Calculations on Ag2SnH6 (P-3m1, no. 164) with HSE06 (remark: doubtful: it relaxed to a cell whose proportions differ from the given one's by over 8%) yield a lowest zone-center optical phonon frequency (negative if imaginary) of -150.0 cm-1.